First-principles data

Sc5ZrIn4 in P4/mmm, (110) surface, 9.3 Å film / optB88-vdW (remark: doubtful: it includes the strain energy of another functional's geometry) / surface energy 1.2 J/m²
Ag₃VSe₄ in P4̄3m, Vac_{Ag} (q = 0), 32-atom cell / MGGAC / calculated widest gap near the Fermi level 0.783 eV / calculated gap between filled and empty levels 0.000 eV
CaBiO₂I in I4mm, (100) surface plane, 4.0 Å film / HSE06 / electron affinity 2.7 eV
Sc₂Ni₉Ga in P4/mmm, Fe_{Ni} (site 3 of 4), 1 in 36 / r2SCAN / lattice constant a 3.668 Å / lattice constant c 10.70 Å / mean distance from the doped site to its 12 nearest neighbours 2.613 Å / change in volume per atom 0.443 %
WMo3Se4Te4, neutral Mo-on-Se antisite (site 3 of 4) in a sheet, 72-atom cell / LDA (remark: doubtful) / electron affinity 4.7 eV
TiNbWAl in F-43m, neutral Ti-on-W antisite, 32-atom cell / TPSS / density of states within about 0.4 eV of the Fermi level 0.716 states/eV per atom
TiTaAl in P63/mmc / EAM (force field) / lowest optical phonon at the zone centre (negative if imaginary) -56.10 cm⁻¹
MnSe₂O₅ in C2/c / optPBE-vdW / largest spin moment on one atom 4.488 μB
Sr₄PbS₅ in I4/m / HSE06 / volume 27 Å³ per atom
GdZnPO in R3̄m / PBEsol / volume 16 Å³ per atom
RhCoCu₂Al₆ in P3m1, Fe_{Al} (next to 6 Al, 1 Co, 1 Cu and 3 Rh), 1 in 18 / HSE06 (remark: doubtful) / substitution energy 0.7 eV
Cu₂CdSiS₂Te₂ in C2, Bi_{Te}, 1 in 8 / PET-OMat-S (machine-learned potential) / substitution energy 1.3 eV
Sc₃SnO in P4/mbm / r2SCAN / density of states within about 0.2 eV of the Fermi level 0.690 states/eV per atom
Zr₈Cu in I4/mmm, (100) surface plane, 14.2 Å film / r2SCAN / density of states within about 0.2 eV of the Fermi level 1.180 states/eV per atom
AuAsTe in P21/c, (110) surface, 8.4 Å film / TM / surface energy 0.5 J/m²
Ti5NbIr6 in Immm / PBEsol / bulk modulus 255 GPa
CaZn2GaAl in I-4m2 / r2SCAN / density of states within about 0.2 eV of the Fermi level 0.323 states/eV per atom
FeIrB in Fdd2, (010) surface, 9.7 Å film / r²SCAN+rVV10 / work function 5.3 eV
Y₂Ni₂Sn, (010)-oriented film, about 11 Å thick, with Pd for the outermost Ni / HISS / density of states within about 0.2 eV of the Fermi level 0.431 states/eV per atom
ordered Ge₀.₅Si₀.₅NbSb in P4̄m2 / HSE06 / density of states within about 0.4 eV of the Fermi level 0.172 states/eV per atom
Na₂TlPS₄ in I4̄2m, (100) surface plane, 10.6 Å film / r2SCAN / surface energy 0.3 J/m²
ordered Zn₀.₅Cd₀.₅Sn₀.₅Ge₀.₅As₂ in P1 / r²SCAN+rVV10 (remark: doubtful: the gap is so narrow that the bands may be inverted) / hole mass (harmonic mean over directions) 0.062 m_e
Mg₂Zn₅O₇ in Cm / HISS / calculated widest gap near the Fermi level 3.951 eV / calculated gap between filled and empty levels 3.951 eV
AmCl₃ in P6₃/m, (101̄0) surface plane, 12.7 Å film / PBEsol (remark: doubtful) / density of states within about 0.2 eV of the Fermi level 1.963 states/eV per atom / spin polarisation near the Fermi level 100 %
In3Al2P5 in C2, (100) surface, 4.5 Å film / HSE06 / electron affinity 4.3 eV
La2NiTiO6 in R-3, (11-20) surface, 8.3 Å film / PBEsol (remark: not the ground state) / surface energy 1.1 J/m²
TiCuB in Cmcm / r2SCAN / formation energy -0.6 eV per atom
Ba3Cr2S6 in R-3c, La substituting for Ba, 1 in 12 / r2SCAN (remark: not the ground state) / net spin moment of the cell 25 μB / largest spin moment on one atom 3.558 μB
FeRhSe₂ in P4̄m2, free-standing 2D crystal, 3 layers / r²SCAN+D3(BJ) / density of states within about 0.2 eV of the Fermi level 0.412 states/eV per atom
Zr3Mn2Au in P4/mmm, (110) surface, 8.9 Å film / SevenNet-l3i5 (machine-learned potential) / surface energy 1.3 J/m²
Mg3ZnO4 in Cm, (010) surface, 6.6 Å film / HISS / electron affinity 2.2 eV
FeCoPdNi in P4mm / PET-OMat-S (machine-learned potential) / volume 12 Å³ per atom